Compound  System  Theory  Remark  log10 of the reactive sticking probability at 300 °C, assuming no blocking by the layer
the reaction BH3* → BH2* + H* on Mo(110) precovered with 10.7 O per nm²  1.12 nm² cell  harmonic transition-state theory on r2SCAN+rVV10//rev-vdW-DF2  the same calculation in rev-vdW-DF2 missed its lab check on clean surfaces' barriers; the layer has a lower arrangement that the search missed; the barrier may be far too high, as the path may not begin at the reactant's lowest pose; the layer rearranges into a higher form than its reference, and a lower one may exist; the barrier may be too low, as DFT didn't follow the whole path; any barrier to entering the layer is left out  0.0
reaction Ru(C2H5)Cp(CO)2* → Ru(cyclo[CCHCHCHCH])(C2H5)(CO)2* + H* on Ru(0001) precovered with 3.1 C2H5 per nm²  1.59 nm² surface supercell  harmonic transition-state theory on RPBE//rev-vdW-DF2  may be too fast, as any rise to the separated fragments isn't counted  -15.7
the reaction SiH4* → SiH3* + H* on Rh(111) precovered with 7.0 Cl per nm²  1.01 nm² cell  harmonic transition-state theory on optB88-vdW//rev-vdW-DF2  the same calculation in rev-vdW-DF2 missed its lab check on clean surfaces' barriers  0.0